BEEF-vdW predicts that Na2BrCl (Cmmm) has an atomic volume of 34.3 A^3/atom.